First-principles data

At the ωB97M-V//r2SCAN+rVV10 level, Hf(NEt2)4 adsorbed on amorphous SiO2 with 4.1 OH per nm² (coverage 0.34 per nm², reacted: HfC16H41N4 (with H from the surface, on O)) (remark: the same calculation in r2SCAN+rVV10 missed its lab check; one small patch, and a learned potential made the glass; the surface is metastable, as it has a lower form; other products may be lower) shows an adsorption energy of the reacted state relative to the gas-phase molecule (negative if exothermic) of -2.54 eV.
At the ωB97M-V//r2SCAN+rVV10 level, AlMe3 on Cl-terminated Si(100)-(2×1) with one Cl per dimer atom (coverage 0.85 per nm², reacted: split into AlC2H6Cl (with Cl from the surface, unbound) and CH3 (on Si), 1 Al-C bond opened) (remark: not checked against measurements; counts from the monomer, though the vapour can be largely dimers; other products may be lower) shows an adsorption energy of the reacted state relative to the gas-phase molecule (negative if exothermic) of -1.48 eV.
At the r2SCAN+rVV10 level, Co2(CO)8 on unpassivated, bare Cu(111) (coverage 1.14 per nm², reacted: split into 2 × CoC4O4 (on Cu), 1 Co-Co bond opened) (remark: this method missed its lab check; other products may be lower) shows an adsorption energy of the reacted state relative to the gas-phase molecule (negative if exothermic) of -3.26 eV.
At the r2SCAN+rVV10 level, SiMe3(NMe2) adsorbed on hydroxylated anatase TiO2(001), with 4.7 terminal OH per nm² (coverage 0.78 per nm², reacted: SiC5H16N (with H from the surface, unbound)) (remark: not checked against measurements; the real surface's reconstruction is left out; other products may be lower) shows an adsorption energy of the reacted state relative to the gas-phase molecule (negative if exothermic) of -1.36 eV.